{"compound": "Zr–N bond-breaking reaction of Zr(OH)₃-NH₂ (a cluster representing an oxidized zirconium nitride surface) with F⁻ in water", "system": "3 additional explicit water molecules, 1 M etchant, pathway in which the metal first binds the incoming group", "method": "LC-ωPBE-D3(BJ)/SMD//B3LYP-D4", "remark": "this method missed its lab check; includes the metal's uptake of water; the metal may hold too few waters", "Gibbs energy of the first transition state relative to the separated reactants (Zr-F forms, 25 °C) [kJ/mol]": -45.3}
{"compound": "the aqueous cleavage of the Si-Si bond of SiF3-SiH2PH2 (a cluster model of phosphorus-doped silicon) by HF2⁻", "system": "3 further explicit waters, etchant at 1 mol/L, associative path", "method": "PBE0-D3(BJ)/SMD//B3LYP-D4", "remark": "this method missed its lab check; no saddle was found, so a constrained structure stands in for it", "Gibbs energy of the first transition state relative to the separated reactants (Si-F forms, 25 °C) [kJ/mol]": 33.3}
{"compound": "cleavage of the GeH-Ge back bond (the Ge-Ge bond) by aqueous OH⁻ at a corner of a ten-atom Ge cluster capped with H, representing a Ge(111) face", "system": "3 extra explicit H2O, [etchant] = 1 M, direct route, no adduct", "method": "ωB97M-V/C-PCM//B3LYP-D4", "remark": "this method missed its lab check; no saddle was found, so a constrained structure stands in for it", "Gibbs energy of the first transition state relative to the separated reactants (Ge-O forms and Ge-Ge breaks, 25 °C) [kJ/mol]": 77.1}
{"compound": "Si-H bond oxidation of SiF₃-H by H₂O₂/HCl in water", "system": "stepwise oxidation by 1 molar preassociated etchant with 3 added explicit waters", "method": "DLPNO-CCSD(T)/CBS//B3LYP-D4 plus ωB97M-V/SMD solvation", "remark": "this method missed its lab check; in ωB97M-V/SMD it lies below a neighboring minimum, so is no barrier from that side", "Gibbs energy of the first transition state relative to the separated reactants (Si-O forms and H transfer, 25 °C) [kJ/mol]": 46.4}
{"compound": "aqueous-phase oxidation of Si(SiH₃)F₂-SiH₃ (a model cluster for silicon) by HO₂⁻ at the Si-Si bond", "system": "reactants plus 6 explicit H2O, etchant conc. 1 M, multistep oxidative route", "method": "ωB97M-V/C-PCM//B3LYP-D4", "remark": "this method missed its lab check; no saddle was found, so a constrained structure stands in for it", "Gibbs energy of the first transition state relative to the separated reactants (Si-O forms, 25 °C) [kJ/mol]": 18.2}
{"compound": "Si-Sn bond breaking by HF₂⁻(aq) in SiGeSn modeled as a SiH₂(OH)-SnH₃ cluster", "system": "3 extra explicit H2O, [etchant] = 1 M, associative pathway", "method": "LC-ωPBE-D3(BJ)/SMD//B3LYP-D4", "remark": "this method missed its lab check; no saddle was found, so a constrained structure stands in for it", "Gibbs energy of the first transition state relative to the separated reactants (Si-F forms, 25 °C) [kJ/mol]": 50.8}